Calculated properties

4H-carborundum [P6$_{3}$mc, no. 186], complex of a Ti-on-Si substitution and the C vacancy, hk configuration, C(h) and Si(k) sites, total magnetic moment 0 μ_B for q = +2 and 1 μ_B for q = +1 by DFT-HSE06 (remark: such values missed their lab check) -> relaxation energy (charge +2, from the geometry of charge +1) 0.44 eV, Huang Rhys factor (charge +2, from the geometry of charge +1) 9.5, effective phonon energy (charge +2, along the +2/+1 configuration coordinate) 40 meV, relaxation energy (charge +1, from the geometry of charge +2) 0.43 eV, Huang Rhys factor (charge +1, from the geometry of charge +2) 9.3, effective phonon energy (charge +1, along the +2/+1 configuration coordinate) 40 meV
beta-Ga2O3 [C2/m], C on O's site, on the O site with 3 Ga neighbours at a mean 1.87 Å, net spin 0 μB at charge 0 and 1 μB at charge -1 by DFT-r2SCAN (remark: from an extrapolated curve; such values missed their lab check) -> relaxation energy (charge -1, from the geometry of charge 0) 2.31 eV
monoclinic zirconium(IV) oxide, Si-on-Zr substitution, N↑ − N↓ equivalent to 1 μB at q = -1 and 0 μB at q = -2 by DD-r2SCAN (remark: a lower electronic state was found; such values missed their lab check) -> relaxation energy (charge -1, from the geometry of charge -2) 1.22 eV, Huang Rhys factor (charge -1, from the geometry of charge -2) 21, effective phonon energy (charge -1, along the -1/-2 configuration coordinate) 53 meV, relaxation energy (charge -2, from the geometry of charge -1) 0.94 eV, Huang Rhys factor (charge -2, from the geometry of charge -1) 18, effective phonon energy (charge -2, along the -1/-2 configuration coordinate) 46 meV
sapphire (aluminum(III) oxide), P-on-Al substitution, N↑ − N↓ equivalent to 0 μB at q = 0 and 1 μB at q = -1 by HISS (remark: from an extrapolated curve; such values missed their lab check) -> relaxation energy (charge -1, from the geometry of charge 0) 4.28 eV, Huang Rhys factor (charge -1, from the geometry of charge 0) 89
α-quartz SiO2 [P3221], B on Si's site, net spin 2 μB at charge +1 and 1 μB at charge 0, in a metastable form at charge +1 by DD-r2SCAN (remark: the same atoms are lower as another defect; such values missed their lab check) -> relaxation energy (charge +1, from the geometry of charge 0) 1.46 eV, Huang Rhys factor (charge +1, from the geometry of charge 0) 33, effective phonon energy (charge +1, along the +1/0 configuration coordinate) 37 meV, relaxation energy (charge 0, from the geometry of charge +1) 2.15 eV, Huang Rhys factor (charge 0, from the geometry of charge +1) 54, effective phonon energy (charge 0, along the +1/0 configuration coordinate) 35 meV
indium gallium zinc oxide [P2/m, no. 10], Se-on-O substitution, cation-ordered model, O sublattice site surrounded by 1 Ga + 3 In at 2.15 Å on average, spin moment 0 μB at charge +6 and 1 μB at charge +5, higher-energy local minimum at charge +6 by DD-r2SCAN (remark: it has rearranged away from the named sites; the same atoms are lower as another defect; a lower electronic state was found; one charge is never the lowest (negative U); an unsure charge correction; from an extrapolated curve; such values missed their lab check) -> relaxation energy (charge +5, from the geometry of charge +6) 2.50 eV
HfZrO4 [Pc], Pt on Hf's site, net spin 0 μB at charge 0 and 1 μB at charge -1 by DD-r2SCAN (remark: such values missed their lab check) -> relaxation energy (charge 0, from the geometry of charge -1) 1.60 eV, Huang Rhys factor (charge 0, from the geometry of charge -1) 41, effective phonon energy (charge 0, along the 0/-1 configuration coordinate) 35 meV, relaxation energy (charge -1, from the geometry of charge 0) 1.90 eV, Huang Rhys factor (charge -1, from the geometry of charge 0) 62, effective phonon energy (charge -1, along the 0/-1 configuration coordinate) 28 meV
diamond-cubic Ge [Fd-3m], Sb on Ge's site next to a vacancy of Ge, net spin 1 μB at charge -2 and 0 μB at charge -3 by DD-r2SCAN (remark: less sure for a partly filled level; depends on the cell's size; such values missed their lab check) -> relaxation energy (charge -2, from the geometry of charge -3) 0.04 eV, Huang Rhys factor (charge -2, from the geometry of charge -3) 3.3, effective phonon energy (charge -2, along the -2/-3 configuration coordinate) 12 meV, relaxation energy (charge -3, from the geometry of charge -2) 0.05 eV, Huang Rhys factor (charge -3, from the geometry of charge -2) 3.5, effective phonon energy (charge -3, along the -2/-3 configuration coordinate) 13 meV
wurtzite gallium mononitride [P6$_{3}$mc, no. 186], F at an interstitial site, N↑ − N↓ equivalent to 0 μB at q = +1 and 1 μB at q = 0 by DD-r2SCAN (remark: one charge is never the lowest (negative U); from an extrapolated curve; such values missed their lab check) -> relaxation energy (charge +1, from the geometry of charge 0) 1.63 eV, relaxation energy (charge 0, from the geometry of charge +1) 3.69 eV
diamond (carbon), Cu at a substitutional site, N↑ − N↓ equivalent to 2 μB at q = -1 and 1 μB at q = -2 by DFT-HSE06 (remark: such values missed their lab check) -> relaxation energy (charge -1, from the geometry of charge -2) 0.15 eV, Huang Rhys factor (charge -1, from the geometry of charge -2) 3.2, effective phonon energy (charge -1, along the -1/-2 configuration coordinate) 48 meV, relaxation energy (charge -2, from the geometry of charge -1) 0.14 eV, Huang Rhys factor (charge -2, from the geometry of charge -1) 2.8, effective phonon energy (charge -2, along the -1/-2 configuration coordinate) 50 meV
zinc-blende Si$_{0.5}$Ge$_{0.5}$, Rh-on-Si substitution, ordered-alloy cell, N↑ − N↓ equivalent to 0 μB with defect charge +1 and 1 μB with defect charge 0 by DFT-HSE06 (remark: the same atoms are lower as another defect; such values missed their lab check) -> relaxation energy (charge +1, from the geometry of charge 0) 0.15 eV, Huang Rhys factor (charge +1, from the geometry of charge 0) 12, effective phonon energy (charge +1, along the +1/0 configuration coordinate) 13 meV, relaxation energy (charge 0, from the geometry of charge +1) 0.14 eV, Huang Rhys factor (charge 0, from the geometry of charge +1) 12, effective phonon energy (charge 0, along the +1/0 configuration coordinate) 12 meV
monoclinic hafnium(IV) oxide, S-on-O substitution, at the O site with 3 Hf neighbors (average distance 2.08 Å), spin moment 0 μB in the 0 charge state and 1 μB in the -1 charge state by DFT-HSE06 (remark: from an extrapolated curve; such values missed their lab check) -> relaxation energy (charge -1, from the geometry of charge 0) 0.66 eV, Huang Rhys factor (charge -1, from the geometry of charge 0) 18
wurtzite aluminium nitride [P6$_{3}$mc, no. 186], complex of a Be-on-Al substitution and the Al vacancy, N↑ − N↓ equivalent to 0 μB at q = 0 and 1 μB at q = -1 by DD-r2SCAN (remark: the spin is unsure; may be a broken-symmetry spin state; such values missed their lab check) -> relaxation energy (charge 0, from the geometry of charge -1) 0.81 eV, Huang Rhys factor (charge 0, from the geometry of charge -1) 13, effective phonon energy (charge 0, along the 0/-1 configuration coordinate) 56 meV, relaxation energy (charge -1, from the geometry of charge 0) 0.66 eV, Huang Rhys factor (charge -1, from the geometry of charge 0) 10, effective phonon energy (charge -1, along the 0/-1 configuration coordinate) 55 meV
β-trisilicon tetranitride, complex of H at an interstitial site and O at an interstitial site, total magnetic moment 1 μB for q = -2 and 0 μB for q = -3, metastable configuration at q = -3 by DD-r2SCAN (remark: one charge is never the lowest (negative U); the pair isn't bound at some charges; such values missed their lab check) -> relaxation energy (charge -2, from the geometry of charge -3) 2.09 eV, Huang Rhys factor (charge -2, from the geometry of charge -3) 42, effective phonon energy (charge -2, along the -2/-3 configuration coordinate) 47 meV, relaxation energy (charge -3, from the geometry of charge -2) 1.59 eV, Huang Rhys factor (charge -3, from the geometry of charge -2) 28, effective phonon energy (charge -3, along the -2/-3 configuration coordinate) 51 meV
diamond cubic elemental silicon, Rh at an interstitial site, N↑ − N↓ equivalent to 2 μB at q = +1 and 1 μB at q = 0 by DD-r2SCAN (remark: such values missed their lab check) -> relaxation energy (charge +1, from the geometry of charge 0) 0.06 eV, Huang Rhys factor (charge +1, from the geometry of charge 0) 4.1, effective phonon energy (charge +1, along the +1/0 configuration coordinate) 15 meV, relaxation energy (charge 0, from the geometry of charge +1) 0.03 eV, Huang Rhys factor (charge 0, from the geometry of charge +1) 2.6, effective phonon energy (charge 0, along the +1/0 configuration coordinate) 11 meV
zinc-blende indium monophosphide, Au-on-In substitution, N↑ − N↓ equivalent to 3 μB at q = +1 and 2 μB at q = 0 by DD-r2SCAN (remark: the spin is unsure; such values missed their lab check) -> relaxation energy (charge +1, from the geometry of charge 0) 0.14 eV, Huang Rhys factor (charge +1, from the geometry of charge 0) 11, effective phonon energy (charge +1, along the +1/0 configuration coordinate) 10 meV, relaxation energy (charge 0, from the geometry of charge +1) 0.15 eV, Huang Rhys factor (charge 0, from the geometry of charge +1) 12, effective phonon energy (charge 0, along the +1/0 configuration coordinate) 11 meV